[r²SCAN] LaNiSi in I4₁md, temperature: 1400, phases: both: AIMD crystal volume at 1400 K = 21.39 A^3/atom